DFT results

compound; case; theory; remark; kt^2 [%]
wurtzite ZnO with S on 8.33% of the anion sites; stress-free, Zn48O44S4 cell; DFT (LDA); not checked against measurements; 6.9
w-AlN with 2.08% As on the anion sublattice; stress-free, Al48N47As cell; DFT (PBEsol); the same calculation in r2SCAN+rVV10 missed its lab check; 7.6